DFT results

At the r2SCAN+U level, BiCrTeO6 (P-31c) shows an O NQCC (absolute value) of 6.12 MHz and a highest nuclear quadrupole resonance frequency of oxygen of 1.66 MHz. According to r2SCAN, Ca<sub>4</sub>AuAl (P2<sub>1</sub>/m) has an unscreened intraband plasma energy of 2.35 eV, a minimum Drude plasma frequency over polarization directions of 2.03 eV, a lowest-energy plasmon of 10.46 eV, a Q<sub>LSP</sub> (−ε′/ε″) at 633 nm of 0.77, an opaque-surface solar absorptance α<sub>sol</sub> of 36 % and a visible light transmittance of a 10 nm film of 40 %. At the r2SCAN level, Sc2MgGaN (P4/mmm) shows a volume of 16.1 Å3/atom. At the r2SCAN+rVV10 level, Rb3NdHo2Te6 (C2/m) shows an electron band mass of 0.49 m₀.